Formula, Space group, Functional, Total magnetic moment per atom [μB/atom]
TiTaCo3Ir, "R3m, #160", r2SCAN meta-GGA, 0.6